Calculated properties

rev-vdW-DF2//r2SCAN+rVV10 predicts that the etch step (*Si)2SnF2 → the surface without it + SnF2(g) (SnF2 leaving; once the site has reacted with 1 F2; Sn in place of the reacting Si atom) on silicon (100) surface in the 2×1 reconstruction with one fluorine atom at each end of every dimer (cell area 1.18 nm²) (remark: r2SCAN+rVV10 missed its lab check on barriers; a higher saddle may lie on the way; the product is barely a minimum; the saddle covers only a later part of the step; the saddle covers only part of the step; the saddle may be that of another motion) has a reverse barrier from the adsorbed products of -0.02 eV. RPBE//r2SCAN+rVV10 gives the etch step (*Ge)2(*GeBr)GeBr + F(g) → (*Ge)2GeBrF + *GeBr• (F• breaking the Ge-Ge dimer bond) on germanium (100)-(2×1) with a single bromine on each dimer atom (1.28 nm² supercell) (remark: r2SCAN+rVV10 missed its lab check on barriers; a barrierless path may exist; any barrier to the etchant's arrival is left out; its electronic state is in doubt; semilocal DFT tends to lower or remove radicals' barriers; the saddle covers only a later part of the step; the saddle covers only part of the step) an Eb,rev of 0.07 eV.